DFT results

[transition-state theory on RPBE//r2SCAN+rVV10] α-cristobalite SiO2(101) with 4.9 single silanols per nm², reaction O-SiHCl2* + H2 → O-SiH2Cl* + HCl (co-reactant's ligand exchange; following O-H* + SiHCl3 → O-SiHCl2* + HCl; the grafted Si is bonded to one O of the surface), 1.63 nm² cell (remark: r2SCAN+rVV10 missed its lab check on barriers): log10 reaction rate (s⁻¹ per free site, from the gas, 1 Torr, 100 °C) = -26.0, log10 reaction rate (s⁻¹ per free site, from the gas, 1 Torr, 200 °C) = -19.6, log10 reaction rate (s⁻¹ per free site, from the gas, 1 Torr, 300 °C) = -15.5, log10 reaction rate (s⁻¹ per free site, from the gas, 1 Torr, 400 °C) = -12.6
[transition-state theory on r2SCAN+rVV10] Si0.5Ge0.5(100)-(2×1), with one H on each dimer atom, etch step (*Ge)2(*SiH)Ge• + CHF3(g) → (*Ge)2(*SiH)GeF + CHF2(g) (the dangling bond taking F from CHF3), 1.22 nm² cell (remark: this method missed its lab check on barriers; one random arrangement of the alloy; semilocal DFT tends to lower or remove radicals' barriers): log10 reaction rate (s⁻¹ per free site, from gas, 1 Torr, 25 °C) = -17.4, log10 reaction rate (s⁻¹ per free site, from gas, 1 Torr, 250 °C) = -8.5, log10 reaction rate (s⁻¹ per free site, from gas, 1 Torr, 600 °C) = -3.6, log₁₀[k(25 °C)/s⁻¹] for reaction from the adsorbed complex = -10.1, log₁₀[k(250 °C)/s⁻¹] for reaction from the adsorbed complex = -0.2
[transition-state theory on ωB97M-V//r2SCAN+rVV10] GaN(0001), with OH on three in four of the top Ga atoms and H₂O on the rest, reaction O-H* + TiCl4 → O-TiCl3* + HCl (first ligand exchange), cell cross-section 1.05 nm² parallel to the surface (remark: r2SCAN+rVV10 missed its lab check on barriers; a higher saddle may lie on the way; other bonds change too; the polar slab has an unscreened field; the saddle may be that of another motion): base-10 logarithm of the per-site rate (s⁻¹, per free site) of barrier crossing from the gas at 1 Torr and 300 °C = 0.7, base-10 logarithm of the per-site rate (s⁻¹, per free site) of barrier crossing from the gas at 1 Torr and 400 °C = 0.8, lg(k/s⁻¹), adsorbed state → TS, at 100 °C = -5.0, lg(k/s⁻¹), adsorbed state → TS, at 200 °C = -1.0, lg(k/s⁻¹), adsorbed state → TS, at 300 °C = 1.6, lg(k/s⁻¹), adsorbed state → TS, at 400 °C = 3.5
[transition-state theory on r2SCAN+rVV10] Cl-covered Ge(001)-2×1, reaction GeH4(g) + Cl* → GeH3* + HCl(g) (exchange with a surface group; the two bonds swap partners) at a surface Sn atom next to Ge, 2.56 nm² cell (remark: not checked against measurements): base-10 logarithm of the per-site rate (s⁻¹, per free site) of barrier crossing from the gas at 1 Torr and 300 °C = -8.6, base-10 logarithm of the per-site rate (s⁻¹, per free site) of barrier crossing from the gas at 1 Torr and 400 °C = -6.8, base-10 logarithm of the per-site rate (s⁻¹, per free site) of barrier crossing from the gas at 1 Torr and 500 °C = -5.5
[transition-state theory on rev-vdW-DF2//r2SCAN+rVV10] F-terminated Ge(111) with one F per top-layer Ge atom, etch step (*Ge)2GeF2 + HCl(g) → (*Ge)GeClF2 + *GeH (HCl breaking the Ge-Ge back bond; once the site has reacted with 1 F2), simulation cell with a 1.25 nm² cross-section parallel to the surface (remark: r2SCAN+rVV10 missed its lab check on barriers; an adsorbed atom starts beneath the surface; other bonds change too): log10 of the rate per empty site in s⁻¹ for gas-phase reactant at 1 Torr crossing the barrier at 25 °C = -7.7, log10 of the rate per empty site in s⁻¹ for gas-phase reactant at 1 Torr crossing the barrier at 250 °C = -2.8, log10 of the rate per empty site in s⁻¹ for gas-phase reactant at 1 Torr crossing the barrier at 600 °C = -0.1, log10 of the rate coefficient in s⁻¹ for crossing the activation barrier from the adsorbed state, 25 °C = -1.0, log10 of the rate coefficient in s⁻¹ for crossing the activation barrier from the adsorbed state, 250 °C = 5.0
[transition-state theory on rev-vdW-DF2//r2SCAN+rVV10] otherwise H-covered Si(110), reaction SiH3CH3(g) → SiH3* + CH3* (dissociative adsorption) at two top atoms that face each other across a trough (bare Si and bare Si), 1.25 nm² cell (remark: r2SCAN+rVV10 missed its lab check on barriers): base-10 logarithm of the per-site rate (s⁻¹, per free site) of barrier crossing from the gas at 1 Torr and 400 °C = -0.6, base-10 logarithm of the per-site rate (s⁻¹, per free site) of barrier crossing from the gas at 1 Torr and 600 °C = 0.0, base-10 logarithm of the per-site rate (s⁻¹, per free site) of barrier crossing from the gas at 1 Torr and 800 °C = 0.5, base-10 logarithm of the per-site rate (s⁻¹, per free site) of barrier crossing from the gas at 1 Torr and 1000 °C = 0.8, lg(k/s⁻¹), adsorbed state → TS, at 400 °C = 7.1, lg(k/s⁻¹), adsorbed state → TS, at 600 °C = 7.9
[transition-state theory on r2SCAN+rVV10] clean AlN(10-10), reaction NH2N(CH3)2(g) → NH2* + N(CH3)2* (dissociative adsorption; NH2 goes to the N atom and N(CH3)2 to the Al atom) at two top atoms that face each other across a trough (bare Al and bare N), 1.23 nm² cell (remark: this method missed its lab check on barriers): log10 reaction rate (s⁻¹ per free site, from the gas, 1 Torr, 1100 °C) = 2.4, log10 reaction rate (s⁻¹ per free site, from the gas, 1 Torr, 1350 °C) = 2.4, log10 reaction rate (s⁻¹ per free site, from the gas, 1 Torr, 1600 °C) = 2.4, log10(kf/s⁻¹) at 1100 °C starting from the adsorbed pre-reaction complex = 5.6, log10(kf/s⁻¹) at 1350 °C starting from the adsorbed pre-reaction complex = 7.1, log10(kf/s⁻¹) at 1600 °C starting from the adsorbed pre-reaction complex = 8.2
[transition-state theory on r2SCAN+rVV10] amorphous Ta2O5 with 4.7 OH per nm², reaction O-Zr(NMe2)3* + H2O → O-Zr(NMe2)2(OH)* + HNMe2 (co-reactant's ligand exchange; following O-H* + Zr(NMe2)4 → O-Zr(NMe2)3* + HNMe2; the grafted Zr is bonded to two O and one OH of the surface), 1.27 nm² cell (remark: this method missed its lab check on barriers; a higher saddle may lie on the way; one patch of a glass that a learned potential made; the reference surface relaxed to a lower form; the starting fragment isn't quite the equation's): base-10 logarithm of the per-site rate (s⁻¹, per free site) of barrier crossing from the gas at 1 Torr and 100 °C = 1.3, base-10 logarithm of the per-site rate (s⁻¹, per free site) of barrier crossing from the gas at 1 Torr and 200 °C = 1.5, base-10 logarithm of the per-site rate (s⁻¹, per free site) of barrier crossing from the gas at 1 Torr and 300 °C = 1.7, base-10 logarithm of the per-site rate (s⁻¹, per free site) of barrier crossing from the gas at 1 Torr and 400 °C = 1.8, lg(k/s⁻¹), adsorbed state → TS, at 100 °C = 1.6, lg(k/s⁻¹), adsorbed state → TS, at 200 °C = 3.8
[transition-state theory on ωB97M-V//r2SCAN+rVV10] otherwise clean GaAs(001)-β2(2×4), reaction PH3(g) + CH3* → PH2* + CH4(g) (exchange with a surface group; the molecule's H atom bonds to the surface group's C atom, and the rest of the molecule stays on the surface) at a surface Ga atom at the trench's edge, a neighbouring As bears H, 2.55 nm² cell (remark: not checked against measurements): base-10 logarithm of the per-site rate (s⁻¹, per free site) of barrier crossing from the gas at 1 Torr and 400 °C = -4.3, base-10 logarithm of the per-site rate (s⁻¹, per free site) of barrier crossing from the gas at 1 Torr and 550 °C = -3.1, base-10 logarithm of the per-site rate (s⁻¹, per free site) of barrier crossing from the gas at 1 Torr and 700 °C = -2.3, lg(k/s⁻¹), adsorbed state → TS, at 400 °C = 0.9, lg(k/s⁻¹), adsorbed state → TS, at 550 °C = 2.9, lg(k/s⁻¹), adsorbed state → TS, at 700 °C = 4.4
[transition-state theory on HSE06-D3(BJ)//r2SCAN+rVV10] bare InAs film surface, (110) orientation, reaction H2O → OH* + H* (dissociative adsorption), cell cross-section 1.57 nm² parallel to the surface (remark: r2SCAN+rVV10 missed its lab check on barriers): base-10 logarithm of the per-site rate (s⁻¹, per free site) of barrier crossing from the gas at 1 Torr and 100 °C = -7.9, base-10 logarithm of the per-site rate (s⁻¹, per free site) of barrier crossing from the gas at 1 Torr and 200 °C = -5.7, base-10 logarithm of the per-site rate (s⁻¹, per free site) of barrier crossing from the gas at 1 Torr and 300 °C = -4.2, base-10 logarithm of the per-site rate (s⁻¹, per free site) of barrier crossing from the gas at 1 Torr and 400 °C = -3.2, lg(k/s⁻¹), adsorbed state → TS, at 100 °C = -7.7, lg(k/s⁻¹), adsorbed state → TS, at 200 °C = -3.4
[transition-state theory on HSE06-D3(BJ)//r2SCAN+rVV10] pristine (110) facet of rutile-phase SnO₂, etch step CH2F2(g) → CH2F (on 1 O and 1 Sn) + F (on 1 Sn) (CH2F2 breaking its C-F bond), computational cell spanning 1.29 nm² in the surface plane (remark: not checked against measurements; sensitive to the slab's thickness): log10 reaction rate (s⁻¹ per free site, from gas, 1 Torr, 250 °C) = -3.9, log10 reaction rate (s⁻¹ per free site, from gas, 1 Torr, 600 °C) = -1.7, log₁₀[k(25 °C)/s⁻¹] for reaction from the adsorbed complex = -8.2, log₁₀[k(250 °C)/s⁻¹] for reaction from the adsorbed complex = 0.6, log₁₀[k(600 °C)/s⁻¹] for reaction from the adsorbed complex = 5.3
[transition-state theory on r2SCAN+rVV10] bare Re(0001), reaction NH3 → NH2* + H* (dissociative adsorption), 1.05 nm² cell (remark: this method missed its lab check on barriers): base-10 logarithm of the per-site rate (s⁻¹, per free site) of barrier crossing from the gas at 1 Torr and 300 °C = 3.7, base-10 logarithm of the per-site rate (s⁻¹, per free site) of barrier crossing from the gas at 1 Torr and 400 °C = 3.6, lg(k/s⁻¹), adsorbed state → TS, at 100 °C = -0.6, lg(k/s⁻¹), adsorbed state → TS, at 200 °C = 2.2, lg(k/s⁻¹), adsorbed state → TS, at 300 °C = 4.0, lg(k/s⁻¹), adsorbed state → TS, at 400 °C = 5.3
[transition-state theory on rev-vdW-DF2//r2SCAN+rVV10] SnF4(001), ligand transfer F* + BCl3 → Cl* + BFCl2, which hands Cl to a top Sn atom (originally bonded to 6 F; already with 2 Cl in place of as many F), 1.65 nm² cell (remark: r2SCAN+rVV10 missed its lab check on barriers; this method's largest rise lies between other states): log10 of the rate per empty site in s⁻¹ for gas-phase reactant at 1 Torr crossing the barrier at 150 °C = -1.5, log10 of the rate per empty site in s⁻¹ for gas-phase reactant at 1 Torr crossing the barrier at 250 °C = -1.2, log10 of the rate per empty site in s⁻¹ for gas-phase reactant at 1 Torr crossing the barrier at 350 °C = -0.9, log10 of the rate coefficient in s⁻¹ for crossing the activation barrier from the adsorbed state, 150 °C = 6.5, log10 of the rate coefficient in s⁻¹ for crossing the activation barrier from the adsorbed state, 250 °C = 7.3, log10 of the rate coefficient in s⁻¹ for crossing the activation barrier from the adsorbed state, 350 °C = 7.9
[transition-state theory on RPBE//r2SCAN+rVV10] θ-TaN(0001), with a full layer of NH in the places of the next N, reaction N-Ta(NMe2)4* + N → N-Ta(NMe2)3(NMeCH2)* + NH (hydrogen abstraction by a radical; following N-H* + Ta(NMe2)5 → N-Ta(NMe2)4* + HNMe2; the grafted Ta is bonded to one N of the surface), cell cross-section 0.89 nm² parallel to the surface (remark: not checked against measurements; its electronic state is in doubt): base-10 logarithm of the per-site rate (s⁻¹, per free site) of barrier crossing from the gas at 1 Torr and 100 °C = 2.2, base-10 logarithm of the per-site rate (s⁻¹, per free site) of barrier crossing from the gas at 1 Torr and 200 °C = 2.8, base-10 logarithm of the per-site rate (s⁻¹, per free site) of barrier crossing from the gas at 1 Torr and 300 °C = 3.2, base-10 logarithm of the per-site rate (s⁻¹, per free site) of barrier crossing from the gas at 1 Torr and 400 °C = 3.4
[transition-state theory on ωB97M-V//r2SCAN+rVV10] otherwise H-terminated diamond (111) surface, reaction PH3(g) → PH2* + H* (dissociative adsorption) at two neighbouring top atoms (bare C and bare C), cell cross-section 0.88 nm² parallel to the surface (remark: r2SCAN+rVV10 missed its lab check on barriers; a spin crossing wasn't calculated; a structure isn't fully relaxed; its electronic state is in doubt): base-10 logarithm of the per-site rate (s⁻¹, per free site) of barrier crossing from the gas at 1 Torr and 700 °C = 4.0, base-10 logarithm of the per-site rate (s⁻¹, per free site) of barrier crossing from the gas at 1 Torr and 900 °C = 4.0, base-10 logarithm of the per-site rate (s⁻¹, per free site) of barrier crossing from the gas at 1 Torr and 1100 °C = 4.0
[transition-state theory on r2SCAN+rVV10] (101̄0)-oriented β-Si₃N₄ covered by NH₂ and NH species at respective areal densities of 4.5 and 4.5 per nm², etch step (*N)3Si(NH2) + HCl(g) → (*N)2SiCl(NH2) + *NH (HCl breaking the Si-N back bond), computational cell spanning 1.32 nm² in the surface plane (remark: this method missed its lab check on barriers; a higher saddle may lie on the way; the saddle covers only a later part of the step): log10 reaction rate (s⁻¹ per free site, from gas, 1 Torr, 600 °C) = -2.9
[transition-state theory on RPBE//r2SCAN+rVV10] otherwise clean GaP(001)-2×4 with mixed dimers, reaction PH3(g) + Cl* → PH2* + HCl(g) (exchange with a surface group; the molecule's H atom bonds to the surface group's Cl atom, and the rest of the molecule stays on the surface) at a surface Ga atom, a neighbouring P bears H, 2.36 nm² cell (remark: not checked against measurements; a lower path may exist; the barrier may be largely the molecule's release from another site): log10 reaction rate (s⁻¹ per free site, from the gas, 1 Torr, 400 °C) = -5.2, log10 reaction rate (s⁻¹ per free site, from the gas, 1 Torr, 550 °C) = -3.7, log10 reaction rate (s⁻¹ per free site, from the gas, 1 Torr, 700 °C) = -2.7
[transition-state theory on RPBE//r2SCAN+rVV10] zb-ZnS(110), bare, etch step SOCl2(g) → Cl (on 1 Zn) + SOCl (on 1 S) (SOCl2 breaking its S-Cl bond), simulation cell with a 1.22 nm² cross-section parallel to the surface (remark: not checked against measurements; the saddle may be that of another motion): log10 of the rate per empty site in s⁻¹ for gas-phase reactant at 1 Torr crossing the barrier at 25 °C = -8.9, log10 of the rate per empty site in s⁻¹ for gas-phase reactant at 1 Torr crossing the barrier at 250 °C = -4.6, log10 of the rate per empty site in s⁻¹ for gas-phase reactant at 1 Torr crossing the barrier at 600 °C = -2.2
[transition-state theory on ωB97M-V//r2SCAN+rVV10] hydroxylated β-Ga₂O₃ substrate, (010) face, OH site density 5.8 nm^-2 (terminal) and 5.8 nm^-2 (bridging), reaction O-GaEt2* + O3 → O-GaEt(CH2CH2-OOOH)* (oxidant's insertion; following O-H* + GaEt3 → O-GaEt2* + C2H6; the grafted Ga is bonded to one O and one OH of the surface), cell cross-section 1.37 nm² parallel to the surface (remark: not checked against measurements; a higher saddle may lie on the way; a lower path may exist; one determinant describes ozone poorly): base-10 logarithm of the per-site rate (s⁻¹, per free site) of barrier crossing from the gas at 1 Torr and 300 °C = -2.5, base-10 logarithm of the per-site rate (s⁻¹, per free site) of barrier crossing from the gas at 1 Torr and 400 °C = -1.8
[transition-state theory on rev-vdW-DF2//r2SCAN+rVV10] step-and-terrace 4H-SiC(0001) surface, H-covered, with a step height of one bilayer, reaction AlCH3(g) + H* → AlH(CH3)* (insertion in a surface bond) at a surface C atom at a step's edge, cell cross-section 2.62 nm² parallel to the surface (remark: not checked against measurements; a barrierless path may exist): base-10 logarithm of the per-site rate (s⁻¹, per free site) of barrier crossing from the gas at 1 Torr and 1100 °C = 0.0, base-10 logarithm of the per-site rate (s⁻¹, per free site) of barrier crossing from the gas at 1 Torr and 1350 °C = 0.6, base-10 logarithm of the per-site rate (s⁻¹, per free site) of barrier crossing from the gas at 1 Torr and 1600 °C = 1.1
[transition-state theory on r2SCAN+rVV10] hydroxylated bixbyite Y₂O₃(111) (3.1 bridging OH nm⁻²), reaction O-Y(MeCp)2* + H2O → O-Y(MeCp)(OH)* + MeCpH (co-reactant's ligand exchange; following O-H* + Y(MeCp)3 → O-Y(MeCp)2* + MeCpH; the grafted Y is bonded to one O and one OH of the surface), cell cross-section 1.94 nm² parallel to the surface (remark: this method missed its lab check on barriers; the barrier may be largely the molecule's release from another site; the products lie above the transition state): base-10 logarithm of the per-site rate (s⁻¹, per free site) of barrier crossing from the gas at 1 Torr and 200 °C = 3.3, base-10 logarithm of the per-site rate (s⁻¹, per free site) of barrier crossing from the gas at 1 Torr and 300 °C = 3.1, base-10 logarithm of the per-site rate (s⁻¹, per free site) of barrier crossing from the gas at 1 Torr and 400 °C = 3.0, lg(k/s⁻¹), adsorbed state → TS, at 100 °C = 0.8, lg(k/s⁻¹), adsorbed state → TS, at 200 °C = 3.4, lg(k/s⁻¹), adsorbed state → TS, at 300 °C = 5.1
[transition-state theory on RPBE//r2SCAN+rVV10] amorphous HfO2 with 6.7 F per nm², ligand transfer F* + SiCl3(CH3) → Cl* + SiFCl2(CH3), which hands Cl to a top Hf atom (originally bonded to 5 F and 1 O), 1.19 nm² cell (remark: r2SCAN+rVV10 missed its lab check on barriers; one patch of a glass that a learned potential made; the barrier may be largely the molecule's release from another site; the surface is metastable, as it has a lower form): log10 of the rate per empty site in s⁻¹ for gas-phase reactant at 1 Torr crossing the barrier at 150 °C = -13.6, log10 of the rate per empty site in s⁻¹ for gas-phase reactant at 1 Torr crossing the barrier at 250 °C = -11.0, log10 of the rate per empty site in s⁻¹ for gas-phase reactant at 1 Torr crossing the barrier at 350 °C = -9.2
[transition-state theory on rev-vdW-DF2//r2SCAN+rVV10] fluorinated monoclinic ZrO2(-111), with 18.0 F per nm², ligand transfer F* + SiCl4 → Cl* + SiFCl3, which hands Cl to a top Zr atom (originally bonded to 5 F and 3 O; already with 1 Cl in place of as many F), 1.33 nm² cell (remark: r2SCAN+rVV10 missed its lab check on barriers; a higher saddle may lie on the way; the products lie above the transition state; the starting surface has a lower form; the surface is metastable, as it has a lower form): log10 of the rate per empty site in s⁻¹ for gas-phase reactant at 1 Torr crossing the barrier at 150 °C = -11.4, log10 of the rate per empty site in s⁻¹ for gas-phase reactant at 1 Torr crossing the barrier at 250 °C = -9.1, log10 of the rate per empty site in s⁻¹ for gas-phase reactant at 1 Torr crossing the barrier at 350 °C = -7.6, log10 of the rate coefficient in s⁻¹ for crossing the activation barrier from the adsorbed state, 150 °C = -4.1, log10 of the rate coefficient in s⁻¹ for crossing the activation barrier from the adsorbed state, 250 °C = -1.2, log10 of the rate coefficient in s⁻¹ for crossing the activation barrier from the adsorbed state, 350 °C = 0.7
[transition-state theory on HSE06-D3(BJ)//r2SCAN+rVV10] HfF₄(100) facet, ligand transfer F* + CCl4 → Cl* + CFCl3, which hands Cl to a top Hf atom (originally bonded to 6 F), simulation cell with a 1.52 nm² cross-section parallel to the surface (remark: r2SCAN+rVV10 missed its lab check on barriers): log10 of the rate per empty site in s⁻¹ for gas-phase reactant at 1 Torr crossing the barrier at 150 °C = -0.5, log10 of the rate per empty site in s⁻¹ for gas-phase reactant at 1 Torr crossing the barrier at 250 °C = -0.1, log10 of the rate per empty site in s⁻¹ for gas-phase reactant at 1 Torr crossing the barrier at 350 °C = 0.2, log10 of the rate coefficient in s⁻¹ for crossing the activation barrier from the adsorbed state, 150 °C = 7.0, log10 of the rate coefficient in s⁻¹ for crossing the activation barrier from the adsorbed state, 250 °C = 8.1, log10 of the rate coefficient in s⁻¹ for crossing the activation barrier from the adsorbed state, 350 °C = 8.8